Computed values

With r2SCAN on HSE06 geometries, we obtain for an Al_{B}-Be_{B} pair in hexagonal boron nitride (at the measured lattice, charge +1, spin 1, about C1 symmetry, nucleus: B with 3 N at 1.42 to 1.44 Å, 1.42 Å from the atom with the most spin) a nuclear quadrupole coupling constant of ¹¹B of 3.89 MHz and a site spin magnetisation (Voronoi-cell integration) of -0.005 electrons.